{"formula": "clean MgO(100) surface", "case": "N atom (bonded to 2 C and Zr, and to Mg of the surface; N-C 1.46 Å, N-Zr 2.09 Å, N-surface Mg 2.45 Å) of intact adsorbed Zr(NMe2)4, coverage = 0.71/nm2", "xc": "PBEsol ΔSCF on r2SCAN+rVV10 geometries", "remark": "its lab check passed, but had no case like this", "core-level N 1s binding energy (from the vacuum level of the adsorbate-free surface, calibrated to one measured line) [eV]": 402.86}
{"formula": "clean (110) surface of tantalum", "case": "band of the bend of CH bonded to two C and two Ta (mixed with the C-C stretch of CH bonded to two C and two Ta; the 3rd highest in wavenumber of 9 such; one mode per cell) at the reacting site after the step RuCp2 → Ru(C5H5)* + C5H5*, 1.2 nm² supercell", "xc": "rev-vdW-DF2", "remark": "such values missed their lab check in r2SCAN+rVV10; the product may have lower forms", "harmonic wavenumber [cm-1]": 1134}
{"formula": "hydroxylated monoclinic HfO2(001), with 7.6 bridging OH per nm²", "case": "intact adsorbed RuO4, coverage 0.95 per nm²", "xc": "r2SCAN on r2SCAN+rVV10 geometries", "shift of the vacuum level by the adsorbate (relative to the adsorbate-free surface) [eV]": -0.06}
{"formula": "slab model of the tetragonal Hf0.5Zr0.5O2 (112) surface (P42/nmc, free-standing, 8 cation layers)", "case": "indexing cell: 3.6 × 3.6 × 5.2 Å, cation order: alternating Hf/Zr planes, HCl coverage: 3 per 37 Å² cell on each face", "xc": "r2SCAN+rVV10", "remark": "not checked against measurements; it may have no barrier to the lower form; sensitive to the arrangement of H; only metastable", "spacing between cation layers 1 and 2 (counted from the face with the higher vacuum level) [Å]": 1.762, "spacing between cation layers 2 and 3 (counted from the face with the higher vacuum level) [Å]": 1.820, "spacing between cation layers 3 and 4 (counted from the face with the higher vacuum level) [Å]": 1.817, "spacing between cation layers 4 and 5 (counted from the face with the higher vacuum level) [Å]": 1.823, "spacing between cation layers 5 and 6 (counted from the face with the higher vacuum level) [Å]": 1.794, "spacing between cation layers 6 and 7 (counted from the face with the higher vacuum level) [Å]": 1.903}
{"formula": "bond scission in HCOOH* to give HCO* and OH* on Ru(0001) with a pre-existing CO adlayer of density 5.9 nm⁻²", "case": "1.02 nm² surface supercell", "xc": "rev-vdW-DF2", "C-O distance in the transition state (breaking bond) [Å]": 1.82, "magnitude of the transition state's imaginary frequency (rigid slab) [cm-1]": 264, "net Bader charge on the adsorbate in the transition state [e]": -0.65, "zero-point correction to the forward barrier [eV]": -0.08}
{"formula": "monoclinic ZrO2", "sg": "P21/c", "case": "Ag on Zr's site, net spin 1 μB at charge +2 and 0 μB at charge +1, in a metastable form at charge +1", "xc": "DD-r2SCAN", "remark": "the same atoms are lower as another defect; the host also self-traps holes; such values missed their lab check", "vertical photoionization energy (hole release from charge +2) [eV]": 1.97}
{"formula": "amorphous In-Ga-Zn-O (In:Ga:Zn = 2:1:2)", "case": "Ga atom (bonded to 4 O; 3.60 Å from the defect) at interstitial H (charge +1; as a hydroxyl; nearest metals In at 2.6 Å, Zn at 2.7 Å, In at 2.7 Å, Ga at 2.7 Å and In at 3.0 Å)", "xc": "DFT (r2SCAN)", "remark": "not checked against measurements; a learned potential made the glass; without the cell's charged background, about 0.2 eV higher per unit of positive charge; with the core hole its sign may differ", "initial-state Ga 1s binding-energy shift (relative to its element's mean in the defect-free film) [eV]": -0.05, "initial-state Ga 1s binding-energy shift (relative to the same atom without the defect) [eV]": 0.01}
{"formula": "reaction Pt(CH3)2(CO)2* → Pt(CH3)2(CO)* + CO* on Si-terminated PtSi(011) (axes b < a < c) precovered with 5.7 I per nm²", "case": "1.58 nm² surface supercell", "xc": "RPBE//rev-vdW-DF2", "remark": "the barrier may be too high, as the path starts above the reactants' lowest state; no saddle was found on the path; it binds differently on the clean surface", "energy of the proposed path's top less that on the clean surface, both relative to the gas [eV]": 1.02}
{"formula": "reaction Rh(acac)(cod)* → Rh(CH3C(O)CHC(CH2)O)(cod)* + H* on Rh(211)", "case": "acac: acetylacetonate, cod: 1,5-cyclooctadiene", "xc": "harmonic transition-state theory on RPBE//rev-vdW-DF2", "log10 of the forward rate constant in s⁻¹ (200 °C)": 7.7, "log10 of the forward rate constant in s⁻¹ (300 °C)": 8.6, "log10 of the forward rate constant in s⁻¹ (400 °C)": 9.2, "log10 of the backward rate constant in s⁻¹ (300 °C, per site at unit coverages)": 5.3, "log10 of the reaction probability per collision from the gas (300 °C)": -8.7}
{"formula": "Si–O bond cleavage in Si(OH)2F-OSiH3 (a cluster model of SiO2) by HF2⁻ in aqueous solution", "case": "associative attack at 1 molar etchant, with 4 more water molecules included explicitly", "xc": "PBE0-D3(BJ)/SMD//B3LYP-D4", "remark": "this method missed its lab check", "Gibbs energy of the reactant complex relative to the separated reactants (25 °C) [kJ/mol]": 3.9, "Gibbs energy of the first transition state relative to the separated reactants (Si-F forms, 25 °C) [kJ/mol]": 27.2, "Gibbs energy of the first intermediate relative to the separated reactants (adduct, 25 °C) [kJ/mol]": 7.0, "Gibbs energy of the second intermediate relative to the separated reactants (adduct, 25 °C) [kJ/mol]": 32.9, "Gibbs energy of the third transition state relative to the separated reactants (Si-O breaks, 25 °C) [kJ/mol]": 35.3, "Gibbs energy of the product complex relative to the separated reactants (25 °C) [kJ/mol]": -3.4}
{"formula": "clean bixbyite In2O3(111)", "case": "ligand transfer O* + NbF5 → O-NbF4* + F*, which hands F to a top In atom (originally bonded to 5 O), surface unit cell of 1.78 nm²", "xc": "ωB97M-V//r2SCAN+rVV10", "remark": "not checked against measurements; a halogen has also taken the site of a surface O; includes a rearrangement of the surface", "reaction energy (from the separated reactants to the product) [eV]": -2.22}
{"formula": "interstitial O near the interface of amorphous SiO2 on amorphous InGaZnO4", "case": "5.1 Å into the amorphous InGaZnO4 from interface 1, bonded to 1 O at charge +2, bonded to 1 Ga + 1 In + 1 Zn at charge 0, Fermi level at the VBM of amorphous InGaZnO4, against O2 molecules", "xc": "DFT (r2SCAN)", "remark": "one site in one model; includes a wider rearrangement of the stack; its depth differs with its charge; not checked against measurements", "formation energy (charge +1) [eV]": 0.64}
{"formula": "rutile-phase TiO2 containing 1 Er in place of Ti and 1 F in place of O per 16 formula units", "case": "lowest-energy arrangement identified, zero stress, space group Cm (No. 8)", "xc": "r2SCAN+rVV10", "remark": "not checked against measurements; the rutile cell can't hold a distortion that may lower it", "effective coordination number of Er": 5.9, "largest displacement of Er from its ideal site [Å]": 0.21, "largest displacement of O from its ideal site [Å]": 0.30, "largest displacement of F from its ideal site [Å]": 0.12}
{"formula": "4H-silicon carbide", "case": "(Be_Si + P_Si) complex, 4H polytype, charge 0, spin 1/2, on the hexagonal site of Si and the quasi-cubic site of Si, about C1 symmetry, nucleus: P with 4 C at 1.78 to 1.84 Å, part of the defect, 4.51 Å from the atom with the most spin", "xc": "hybrid DFT (HSE06)", "remark": "the isotropic part lacks core polarization", "principal ³¹P hyperfine value (smallest in size) [MHz]": -0.72, "principal ³¹P hyperfine value (middle in size) [MHz]": -1.16, "principal ³¹P hyperfine value (largest in size) [MHz]": 2.23}
{"formula": "a bilayer of PtSSe (S-Pt-Se from the bottom) on ZrS2 in AbC BaC stacking", "case": "sites lettered from the bottom, anions in capitals, strained to a common lattice", "xc": "DFT (LDA)", "remark": "not checked against measurements", "valence band maximum relative to the vacuum above [eV]": -5.530, "conduction band minimum relative to the vacuum above [eV]": -5.137}
{"formula": "Mo(110), with half a layer of O in threefold hollows (2×1)", "case": "N atom (in C12H30HfN3; bonded to 2 C and Hf; one of 3 alike) of reacted Hf(NEt2)4 (split into C12H30HfN3 (on O) and C4H10N (on Mo)), coverage 0.55 per nm²", "xc": "PBEsol ΔSCF on r2SCAN+rVV10 geometries", "remark": "its lab check passed, but had no case like this; other products may be lower", "core-level N 1s binding energy (from the Fermi level, calibrated to one measured line) [eV]": 397.63}
{"formula": "clean In0.5Ga0.5As(110)", "case": "recoil ejection of As from the surface, As given momentum along the outward surface normal, 2 As-Ga and 1 As-In bonds to the rest of the surface, Δz = 0.18 Å below the highest atom, 1.46 nm² cell, 0 K", "xc": "r2SCAN+rVV10 on r2SCAN geometries", "remark": "not checked against measurements", "frozen-atom removal energy (to take neutral As far away with every atom frozen) [eV]": 5.68}
{"formula": "Co at the Σ3 (111)[1-10] symmetric tilt grain boundary in fcc Ir", "case": "one solute atom per 0.77 nm²", "xc": "DFT (r2SCAN)", "remark": "not checked against measurements", "free-surface segregation energy from a substitutional site in bulk Ir (negative if bound) (solute left where the cleavage finds it) [eV]": 0.00}
{"formula": "low-cristobalite SiO2(101) carrying 4.9 single (Q³) SiOH groups per 100 Å²", "case": "reaction O-Si(NCO)3* + NH3 → O-Si(NCO)2(NH2)* + HNCO (co-reactant's ligand exchange; following O-H* + Si(NCO)4 → O-Si(NCO)3* + HNCO; the grafted Si is bonded to one O of the surface), 1.63 nm² surface cell", "xc": "r2SCAN+rVV10", "remark": "the reference surface relaxed to a lower form", "calculated gap of the thin slab with its surface states (before the step) [eV]": 6.59}
{"formula": "threefold-coordinated Ge with a dangling bond, bonded to two Ge and one Si, near the interface of SiO2 on strain-relaxed Si0.25Ge0.75(001)", "case": "0.5 Å into the Si0.25Ge0.75 from interface 2, total charge 0, reaction: Ge-H → bare Ge + H in a nearby bond", "xc": "RPBE", "remark": "one path at one site in one model; more than one step, with one saddle converged; the same calculation in HSE06 missed its lab check", "forward barrier [eV]": 1.78, "reverse barrier [eV]": 0.60}
{"formula": "a free-standing (001) film of 6 cation layers cut from monoclinic (P21/c) Hf0.5Zr0.5O2", "case": "Hf and Zr in alternate planes, 2×1 cell, bare, doped with 1 La for Hf and 1 interstitial H per 53 Å² cell, dopants in the outermost cation layer at the face with the lower vacuum level before doping", "xc": "r2SCAN+rVV10", "remark": "not checked against measurements", "mean effective coordination number of La": 5.7, "mean bond length of La [Å]": 2.447, "mean Bader charge of La [e]": 2.22, "shortest distance from La to H [Å]": 2.98, "mean change in the bond vectors far from the dopants [Å]": 0.03}
{"formula": "LiIr3", "sg": "Imm2", "xc": "LAK", "remark": "not checked against measurements", "product ρλ of resistivity and mean free path (constant mean free path, along a) [×10⁻¹⁶ Ω m²]": 5.62, "product ρλ of resistivity and mean free path (constant mean free path, along b) [×10⁻¹⁶ Ω m²]": 11.1, "product ρλ of resistivity and mean free path (constant mean free path, along c) [×10⁻¹⁶ Ω m²]": 8.76, "product ρλ of resistivity and mean free path (constant mean free path, averaged over directions) [×10⁻¹⁶ Ω m²]": 7.85}
{"formula": "(0001) surface of β-Si3N4 terminated by NH2 (6.0 nm⁻²) and NH (6.0 nm⁻²)", "case": "etch step (*N)SiF3 + SF4(g) → *N(SF3) + SiF4(g) (SF4 breaking the last Si-N back bond; once the site has reacted with 2 HF; the site also has a dative bond), 1.50 nm² supercell", "xc": "HSE06-D3(BJ)//r2SCAN+rVV10 with a ωB97M-V cluster correction", "remark": "not checked against measurements; a better way to the gas may need less; other bonds change too; the reference surface relaxed to a lower form", "desorption energy of the gaseous product [eV]": 0.33}
{"formula": "amorphous Ga-Zn oxide (Ga:Zn = 1:1)", "case": "O atom (bonded to 2 Ga and 1 Zn; 3.61 Å from the defect) at interstitial H (charge -1; as a hydroxyl; nearest metals Ga at 2.4 Å, Zn at 2.5 Å, Zn at 2.5 Å, Ga at 2.8 Å and Ga at 3.0 Å)", "xc": "DFT (r2SCAN)", "remark": "such values missed their lab check; a learned potential made the glass; metals trap two of the electrons", "quadrupole coupling C_Q of ¹⁷O [MHz]": 4.30, "field-gradient asymmetry η": 0.63}